Computed values

a-Si2N2O, one H2O molecule, guest stationary in the most stable position of one cell, its centre 2.37 Å from the nearest atom of the empty glass, nearest guest–host pair H–O at 1.72 Å
functional: r²SCAN+rVV10
remark: a learned potential made the glass; for the intact gas, which may also react with the glass
7th highest harmonic frequency from the guest-only partial Hessian: 330 cm^-1
8th highest harmonic frequency from the guest-only partial Hessian: 240 cm^-1
9th highest harmonic frequency from the guest-only partial Hessian: 210 cm^-1

Ru [No. 194], bound vacancy–chlorine pair, vacancies in thermal equilibrium, Cl2 partial pressure of 1 bar, neglecting compound formation
functional: PBEsol on rescaled r²SCAN geometries
remark: not checked against measurements
log10 of the equilibrium concentration of dissolved Cl in atoms per host atom at 100 °C: -50.8
log10 of the equilibrium concentration of dissolved Cl in atoms per host atom at 400 °C: -30.0
log10 of the equilibrium concentration of dissolved Cl in atoms per host atom at 800 °C: -20.3

zinc at the Σ5 (001) twist grain boundary in face-centered cubic rhodium, one impurity atom per 0.72 nm²
functional: DFT-PBEsol
remark: the same calculation in r2SCAN missed its lab check
solute binding energy at the most stable site relative to a substitutional site in bulk Rh, negative if bound: -0.26 eV

pristine rutile SnO2(110), etch step CHF3(g) → CF2 (near the surface, with no covalent bond to it) + F (on 1 Sn) + H (on 1 O) (CHF3 breaking its C-F bond), in-plane cell area of 1.29 nm²
functional: r²SCAN+rVV10
remark: sensitive to the slab's thickness; charges from the smooth valence density
net Bader charge on the atoms originating from the gas at the transition state: -0.02 e

Mg and Sn co-doped wurtzite AlN (25% and 25% of cation sites, respectively), stress-free, Al24Mg12Sn12N48 SQS supercell, one configuration
functional: hybrid DFT (HSE06)
remark: this method missed its lab check
calculated electronic band gap (counting any defect levels): 2.12 eV

Al1 Pt3 [No. 221], DFT-r2SCAN optimised crystal structure
functional: r²SCAN + Boltzmann transport with a constant relaxation time
remark: this method missed its lab check on Hall coefficients for a constant mean free path; the lattice has imaginary phonons at 295 K in one or more functionals
low-field ordinary Hall constant at 295 K (positive if hole-like): 1.90 ×10⁻¹⁰ m³/C

Co(0001) (clean surface), Cl atom (bonded to Mo) of intact adsorbed MoCl5, adsorption density 1.19 nm⁻²
functional: RPBE ΔSCF on r²SCAN+rVV10 geometries
remark: not checked against measurements; at best metastable, as a reacted form is lower; a charge-transfer final state, so the main line may lie higher
Cl 2p3/2 core-electron binding energy shift (ΔCEBE) relative to Cl bound to H in an isolated HCl molecule once the adsorbate-free substrate's work function is added: -5.00 eV

free pair of neutral germanium and barium atoms, lowest electronic state identified
functional: scalar-relativistic r²SCAN
energy difference ΔE between the second-lowest and lowest electronic configurations found at a separation of 2.2 Å: 0.35 eV
energy difference ΔE between the second-lowest and lowest electronic configurations found at a separation of 2.4 Å: 0.25 eV
energy difference ΔE between the second-lowest and lowest electronic configurations found at a separation of 2.6 Å: 0.24 eV

zinc-blende GaP, Na substituting for Ga, N_defect = 1e20 cm^-3, charge state -2, free-carrier scattering omitted
functional: PBEsol (partly with r²SCAN force constants) + T-matrix and Boltzmann transport
remark: the same calculation in r2SCAN missed its lab check on dopants that give free carriers; the defect's scattering is probably a little low
κL (300 K, boundary MFP 20 nm): 5.87 W m⁻¹ K⁻¹
κL (300 K, boundary MFP 100 nm): 11.4 W m⁻¹ K⁻¹
κL (300 K, boundary MFP 1000 nm): 18.6 W m⁻¹ K⁻¹

Si(OH)3–OSiH3 + H2O (aqueous Si–O cleavage, SiO2 cluster model), 1 further explicit water, in pure water, associative path
functional: ωB97M-V/C-PCM//B3LYP-D4
remark: this method missed its lab check
Gibbs energy change ΔG for forming the prereaction complex from the separated reactants at 25 °C: 15.6 kJ mol⁻¹
ΔG‡(TS1) vs. separated reactants (Si–O formation, 25 °C): 101.9 kJ mol⁻¹
ΔG(INT) vs. separated reactants (adduct, 25 °C): 94.9 kJ mol⁻¹
ΔG(TS2, Si–O cleavage + 2 H transfers) vs. separated reactants at 25 °C: 117.2 kJ mol⁻¹
G_rel of the product complex (25 °C, reference: infinitely separated reactants): 31.3 kJ mol⁻¹

carbon-doped HfO2, antipolar orthorhombic phase (Pbca), dopant concentration 6.25% of cation sites, stress-free, Hf30C2O64 SQS supercell, one configuration
functional: r²SCAN+rVV10
cell volume normalized per cation site: 32.96 Å3

gas-phase reaction BMe2(OtBu) → BMe2(OH) + Me2C=CH2
functional: CCSD(T)//PBE0-D3(BJ)
remark: not checked against measurements
ΔH_298K for the reaction: 49.1 kJ mol⁻¹

the asymmetric 52.2° grain boundary (3 -4 0)/(2 -11 10) (Σ75) in bcc Mo
functional: r²SCAN + Landauer transport
remark: this method missed its lab check
ASR (area-specific resistance): 0.945 fΩ m²
mean reflection coefficient for electrons arriving from the (3 -4 0) grain: 53.0 %
mean reflection coefficient for electrons arriving from the (2 -11 10) grain: 52.3 %
G/A (Landauer): 0.5574 ×10¹⁵ S/m²

monoclinic ZrO2 (P21/c) alloyed with Ge at 25% of the metal sites, stress-free, Zr24Ge8O64 SQS supercell, one configuration
functional: r²SCAN+rVV10
remark: the monoclinic phase is strongly distorted
mean Born dynamical charge of Ge: 4.38 e
mean Born dynamical charge of Zr: 5.26 e
mean Born dynamical charge of O: -2.52 e

free pair of neutral oxygen and ruthenium atoms, unrestricted formalism, lowest electronic state obtained
functional: scalar-relativistic PBE0
remark: unlike r2SCAN's
net number of unpaired electrons at 0.6 Å: 0.00
net number of unpaired electrons at 1.3 Å: 0.00

nickel (100) surface, bare before adsorption, with 16.7 × 10¹⁴ S atoms/cm² adsorbed, cell area 0.96 nm²
functional: r²SCAN+rVV10
remark: a rebuilt layer, which a real surface needn't reach; its electronic state is in doubt
pre-modification mean Bader charge, lifted surface Ni bonded to 4 added S: -0.01 e
mean q_Bader(Ni) after modification, lifted surface Ni bonded to 4 added S atoms: 0.46 e
average length of the intact Ni–Ni back bonds before surface modification, for a lifted surface Ni that binds 4 added S: 2.450 Å
Ni–Ni distance following modification, averaged over the intact back bonds of a lifted surface Ni carrying 4 added S: 2.601 Å